DFT results

BaSrPtO3 (barium strontium platinum oxide) in C2/m
functional: DFT-HSE06
volume per atom: 16.3 Å3/atom

Zr2PtGe2 (zirconium platinum germanide) in P4/mbm, neutral V_{Zr}, 30-atom cell
functional: HISS
remark: doubtful: the average over energy may be far from the value at the Fermi level itself, and can even change the other way
N(E) within ~0.4 eV of E_F: 0.313 states/eV per atom

fct CoPt, Ga_{Pt}, 1 in 16
functional: r2SCAN+rVV10
substitutional energy: -0.17 eV

TaVN (tantalum vanadium nitride) in P3m1, Bi_{Ta}, 1 in 9
functional: DFT-r2SCAN
a: 2.982 Å
c lattice constant: 4.793 Å
⟨d_NN⟩ (dopant site, 3-fold coordination): 2.649 Å
atomic volume change ΔΩ/Ω_0: 2.741 %

Ba2Ag3Se2S2 in I4/mmm
functional: DFT-PBEsol
a: 4.779 Å
c lattice constant: 18.89 Å
theoretical density: 6.316 g cm⁻³
mean NN distance: 2.717 Å
min. internuclear distance: 2.389 Å

Ga5Al3N7P in P3m1
functional: SevenNet-0 (machine-learned potential)
elastic stiffness coefficient c44: 57.61 GPa
Hill-averaged Poisson ratio: 0.307
estimated Vickers hardness (empirical correlation): 10.40 GPa

Na12Np4O15N in Cmm2
functional: PBEsol+SOC
remark: doubtful: the moment doesn't fit the electron count, so bands are partly filled on this k-mesh
largest single-site spin moment (m_max): 1.727 μB
magnitude of the largest atomic orbital magnetic moment: 1.297 μB

intermetallic Ba2Pt2In(010) slab in C2/c, 9.3 Å film
functional: DFT-PBEsol
N(E) within ~0.2 eV of E_F: 0.514 states/eV per atom

intermetallic La7YCo3 in P3
functional: DFT-PBEsol
N(E) within ~0.4 eV of E_F: 1.182 states/eV per atom

TiAlIr2Co8 in P-4m2
functional: DFT-r2SCAN
remark: doubtful
reflectance at 589 nm: 60.05 %
n at 589 nm: 3.310
absorption index k at 589 nm: 3.816
n at 193 nm: 1.255
absorption index k at 193 nm: 1.829

Mo2C (molybdenum carbide) in P-31m
functional: optB86b-vdW
N(E) within ~0.4 eV of E_F: 0.657 states/eV per atom

As2Te3 in C2/m
functional: HSE06+D3(BJ)
computed E_g: 0.35 eV
observed: As2Te3 (amorphous): optical gap = 0.83 eV (300 K, liquid quenched)

K2PdS2 (potassium palladium sulfide) in Immm, (100) facet, 10.8 Å film
functional: DFT-r2SCAN
mean NN distance: 2.612 Å
separation of the film's two opposite outermost atomic planes: 9.397 Å
min. internuclear distance: 2.098 Å

LaRhGe2 (lanthanum rhodium germanide) in Cmcm, neutral V_{La}, 32-atom cell
functional: HISS
N(E) within ~0.4 eV of E_F: 0.397 states/eV per atom

ordered In0.5Ga0.25Al0.25As in I-42m, Si_{Ga}, 1 in 5
functional: DFT-r2SCAN
remark: doubtful
substitutional energy: 1.54 eV

ScPbIO6 in P312, neutral I_{i}, 27-atom cell, from the pure elements
functional: SOGGA
remark: doubtful: it includes the strain energy of another functional's geometry
energy of formation: 2.64 eV

intermetallic Pt2NiCu9 in P-3m1
functional: SevenNet-0 (machine-learned potential)
elastic stiffness coefficient c44: 37.46 GPa
Hill-averaged Poisson ratio: 0.372
polycrystalline P-wave velocity: 4.346 km s⁻¹
polycrystalline transverse sound velocity: 1.962 km s⁻¹
Debye temperature from elastic constants: 284.2 K

TaTe2Br2 in C2/m, I_{Te} (4-fold site), 1 in 16
functional: SevenNet-0 (machine-learned potential)
remark: doubtful: it includes the strain energy of another functional's geometry
substitutional energy: 0.17 eV

scheelite-type YVO4 in I41/a, (101) surface, 9.1 Å film
functional: N12
remark: doubtful: it includes the strain energy of another functional's geometry
surface energy γ: 0.87 J/m²

1T-TiTe2 in P-3m1, Sn_{Te}, 1 in 18
functional: rVV10
substitutional energy: 1.51 eV

intermetallic BaZnPb in P6_3/mmc, Cu_{Zn}, 1 in 8
functional: DFT-HSE06
remark: doubtful: it includes the strain energy of another functional's geometry
substitutional energy: 0.32 eV

MgGaAs (magnesium gallium arsenide) in C2, (100) facet, 3.7 Å film
functional: DFT-HSE06
surface energy γ: 0.47 J/m²

ZrTiCu, (110) film, about 9 Å thick, with Li for the outermost Cu
functional: DFT-r2SCAN
remark: doubtful
E_vac − E_F: 3.18 eV

Rb2TiF5 (rubidium titanium fluoride) in P4/mmm, Br_{F} (2-fold site), 1 in 20
functional: DFT-PBEsol
substitutional energy: 3.28 eV